First-principles data

crystal, case, method, remark, segregation energy from the sixth atomic layer to the second atomic layer (negative if favourable) [eV], segregation energy from the sixth atomic layer to the fourth atomic layer (negative if favourable) [eV]
H-covered GaN(0001) surface, "neutral S atom on N's site, fractional H surface coverage 0.75, slab supercell with 1.05 nm² surface area per side", r2SCAN+rVV10, "this method missed its lab check; the polar slab has an unscreened field; the reference has a trapped carrier, so it depends on that one's depth", -1.57, -0.51